Calculated properties

- the gas-phase reaction HfF3(OH) → HfF3 + OH: ωB97M-V//PBE0-D3(BJ) (remark: not checked against measurements) bond strength as the dissociation enthalpy at T = 298 K 555.3 kJ mol⁻¹, free energy change ΔG for the reaction at 298 K, 1 bar 513 kJ mol⁻¹, free energy change ΔG for the reaction at 500 K, 1 bar 485 kJ mol⁻¹, free energy change ΔG for the reaction at 700 K, 1 bar 458 kJ mol⁻¹
- the gas-phase reaction SiCl3(NiPr2) → SiCl3 + NiPr2: ωB97M(2)//PBE0-D3(BJ) (remark: not checked against measurements) bond strength as the dissociation enthalpy at T = 298 K 408.4 kJ mol⁻¹
- gas-phase reaction Pb(OiPr)2 → Pb(OiPr) + OiPr: ωB97M-V//PBE0-D3(BJ) (remark: not checked against measurements) bond strength as the dissociation enthalpy at T = 298 K 275.1 kJ mol⁻¹, free energy change ΔG for the reaction at 298 K, 1 bar 222 kJ mol⁻¹, free energy change ΔG for the reaction at 500 K, 1 bar 182 kJ mol⁻¹, free energy change ΔG for the reaction at 700 K, 1 bar 142 kJ mol⁻¹
- gas-phase reaction Zn(NMe2)(OH) → Zn(OH) + NMe2: CCSD(T)//PBE0-D3(BJ) (remark: not checked against measurements) bond strength as the dissociation enthalpy at T = 298 K 300.5 kJ mol⁻¹
- gas-phase reaction InCl2(NHEt) → InCl2 + NHEt: ωB97M-V//PBE0-D3(BJ) (remark: not checked against measurements) bond strength as the dissociation enthalpy at T = 298 K 259.3 kJ mol⁻¹, free energy change ΔG for the reaction at 298 K, 1 bar 208 kJ mol⁻¹, free energy change ΔG for the reaction at 500 K, 1 bar 170 kJ mol⁻¹, free energy change ΔG for the reaction at 700 K, 1 bar 133 kJ mol⁻¹
- gas-phase reaction Ga(Me-amd)3 → Ga(Me-amd)2 + Me-amd, Me-amd: N,N'-dimethylacetamidinato: PBE0-D3(BJ) (remark: not checked against measurements) bond strength as the dissociation enthalpy at T = 298 K 342.7 kJ mol⁻¹, ΔS_rxn at 298 K and 1 bar 198 J/(mol K)
- gas-phase reaction CoEt(CO)4 → CoEt(CO)3 + CO: ωB97M-V//PBE0-D3(BJ) (remark: this method missed its lab check) bond strength as the dissociation enthalpy at T = 298 K 84.1 kJ mol⁻¹, free energy change ΔG for the reaction at 298 K, 1 bar 40 kJ mol⁻¹, free energy change ΔG for the reaction at 500 K, 1 bar 9 kJ mol⁻¹, free energy change ΔG for the reaction at 700 K, 1 bar -21 kJ mol⁻¹
- gas-phase reaction CH2I2 → CH2I + I: ωB97M(2)//PBE0-D3(BJ) bond strength as the dissociation enthalpy at T = 298 K 214.5 kJ mol⁻¹
- gas-phase reaction BCl2(OEt) → BCl(OEt) + Cl: CCSD(T)//PBE0-D3(BJ) (remark: not checked against measurements) bond strength as the dissociation enthalpy at T = 298 K 496.3 kJ mol⁻¹
- the gas-phase reaction W(NEt2)5 → W(NEt2)4 + NEt2: ωB97M-V//PBE0-D3(BJ) (remark: not checked against measurements) bond strength as the dissociation enthalpy at T = 298 K 161.6 kJ mol⁻¹, free energy change ΔG for the reaction at 298 K, 1 bar 87 kJ mol⁻¹, free energy change ΔG for the reaction at 500 K, 1 bar 41 kJ mol⁻¹, free energy change ΔG for the reaction at 700 K, 1 bar -4 kJ mol⁻¹
- gas-phase reaction ScCl2(NMe2) → ScCl2 + NMe2: CCSD(T)//PBE0-D3(BJ) (remark: not checked against measurements) bond strength as the dissociation enthalpy at T = 298 K 388.8 kJ mol⁻¹
- the gas-phase reaction SbMe2(NiPr2) → SbMe2 + NiPr2: PBE0-D3(BJ) (remark: not checked against measurements) bond strength as the dissociation enthalpy at T = 298 K 204.8 kJ mol⁻¹, ΔS_rxn at 298 K and 1 bar 194 J/(mol K)